crystal  case  functional  remark  result
reaction Rh(cyclo[CH2CH2CHCHCH2CHCHCH])(EtCp)* → Rh(EtCp)* + cyclo[CH2CH2CHCHCH2CHCHCH]* on Rh(111)  -  harmonic transition-state theory on rev-vdW-DF2  this method missed its lab check on barriers; an adsorbate's ring lies on the surface, and has nearly left its metal; DFT didn't follow the whole path  lg(k_fwd/s⁻¹) at 200 °C 2.0; lg(k_fwd/s⁻¹) at 300 °C 3.9; lg(k_fwd/s⁻¹) at 400 °C 5.2
elementary step CH₃OH(ad) → CH₂OH(ad) + H(ad) on acac-modified Ir(111) (ligand density 1.9 nm⁻²)  1.61 nm² cell, acac: acetylacetonate  harmonic transition-state theory on rev-vdW-DF2  this method missed its lab check on clean surfaces' barriers  lg(k_fwd/s⁻¹) at 200 °C 7.5; lg(k_fwd/s⁻¹) at 300 °C 8.5; lg(k_fwd/s⁻¹) at 400 °C 9.3; base-10 logarithm of the per-site reverse rate constant in s⁻¹ at 300 °C and unit coverages 6.8